DFT results

According to HISS, the (101) surface of RhSn2 (space group I4/mcm) (8.5 Å film) has an E_vac − EF of 4.6 eV.

According to GGA-PBEsol, the (100) orthorhombic NbSiC2 surface (space group Pmn21) (4.8 Å film) has an E_vac − EF of 4.4 eV.

At the r2SCAN+rVV10 level, the (100) surface of CaCoSi (space group P4/nmm) (5.8 Å film) shows an E_vac − EF of 2.9 eV.

At the HSEsol level, the (100) orthorhombic ScSbTe surface (space group Pnma) (15.0 Å film) (remark: doubtful: this k-mesh is coarse for a metal) shows an E_vac − EF of 4.9 eV.

At the GGA-PBEsol level, a (110)-oriented slab of Ba4Mg5Y (about 12 Å thick (on the ordered crystal's own axes)) shows an E_vac − EF of 2.6 eV.

According to BEEF-vdW, the (110) tetragonal Sc2RuZn2 surface (space group I4/mmm) (6.8 Å film) has an E_vac − EF of 4.2 eV.

At the r2SCAN+rVV10 level, the (110) tetragonal Ni3Ga2Al surface (space group P4/mmm) (6.1 Å film) shows an E_vac − EF of 4.9 eV.

At the LDA level, the (100) orthorhombic WRhPt surface (space group Imm2) (5.5 Å film) shows an E_vac − EF of 5.0 eV.

According to BEEF-vdW, a (001)-oriented slab of Mn3Co2 (about 9 Å thick ({11-21} on the underlying hexagonal axes), with Ni for the outermost Co) (remark: doubtful) has an E_vac − EF of 4.6 eV.

At the r²SCAN level, the (010) monoclinic VAu surface (space group P21/m) (8.2 Å film) shows an E_vac − EF of 4.2 eV.

According to HSE06, the (010) surface of Sc3CoCu2 (space group Cmmm) (6.7 Å film) has an E_vac − EF of 3.6 eV.

At the TM level, an ultrathin sheet of rhombohedral VSn2Se6 (space group R-3) (2 layers) (remark: not the ground state; doubtful) shows an E_vac − EF of 5.7 eV.

At the HSEsol level, the (11-20) hexagonal TaWC2 surface (space group P-6m2) (4.4 Å film) shows an E_vac − EF of 4.4 eV.

According to HSE12, the (101) tetragonal Sc4Zn surface (space group I4/mmm) (6.4 Å film) has an E_vac − EF of 2.8 eV.

At the r2SCAN+SOC level, the (100) surface of α-VIr (space group Cmmm) (8.6 Å film) shows an E_vac − EF of 4.6 eV.

At the GGA-PBEsol level, the (10-11) rhombohedral Ta7Ir6 surface (space group R-3m) (4.5 Å film) shows an E_vac − EF of 4.4 eV.

According to HSE06, the (110) tetragonal Zr4CrZn3 surface (space group P4/mmm) (9.3 Å film) (remark: doubtful) has an E_vac − EF of 4.1 eV.

At the HSE06 level, the (100) surface of Pd3Ni7 (space group C2/m) (12.7 Å film) shows an E_vac − EF of 4.2 eV.

At the r2SCAN+SOC level, Ga-site Ge (next to 1 Ga, 1 S and 2 Te) in a sheet of ordered GaTe0.5S0.5 (1 in 16) (remark: doubtful) shows an E_vac − EF of 3.9 eV.

At the r2SCAN+SOC level, the (110) tetragonal Pt4Au surface (space group I4/m) (13.3 Å film) shows an E_vac − EF of 5.3 eV.

According to TASK, the (001) cubic YbB12 surface (space group Fm-3m) (11.2 Å film) has an E_vac − EF of 4.8 eV. Experimentally, YbB12 (phase not stated) has a work function of 4.2 eV (compact sample, effective value at 1900 K, thermionic emission).

At the GGA-PBEsol level, the (100) monoclinic Mo2Rh2Pt5 surface (space group C2/m) (4.1 Å film) shows an E_vac − EF of 5.2 eV.

At the HSE06 level, the (110) cubic HfZrMoZn surface (space group F-43m) (7.0 Å film) shows an E_vac − EF of 4.4 eV.

At the GGA-PBEsol level, the (101) tetragonal Pt2AgGa2 surface (space group P4/mbm) (10.5 Å film) shows an E_vac − EF of 4.6 eV.

At the GGA-PBEsol level, the (100) surface of Ta3W2Mo2 (space group P-1) (8.1 Å film) shows an E_vac − EF of 4.1 eV.

At the HSE06 level, a (100)-oriented slab of Zr2Nb (about 8 Å thick) shows an E_vac − EF of 3.2 eV.

According to vdW-DF2, the (10-10) surface of Ru3PtGa4 (space group R-3m) (4.9 Å film) has an E_vac − EF of 4.8 eV.

At the HSE06 level, the (100) tetragonal MnFe8 surface (space group I4/mmm) (8.4 Å film) (remark: doubtful) shows an E_vac − EF of 3.6 eV.

According to GGA-PBEsol, a (010)-oriented slab of MgIn3Sn2 (about 14 Å thick (on the ordered crystal's own axes), with Ge for the outermost Sn) has an E_vac − EF of 4.1 eV.

At the HISS level, the (110) tetragonal Ta5Ru3 surface (space group P4/mmm) (11.2 Å film) shows an E_vac − EF of 4.7 eV.

According to HSE06, the (110) tetragonal Ti5CrRh4 surface (space group P4/mmm) (4.2 Å film) has an E_vac − EF of 4.1 eV.

At the GGA-PBEsol level, the (110) orthorhombic V2Cr2GaSe8 surface (space group Imm2) (10.1 Å film) shows an E_vac − EF of 5.0 eV.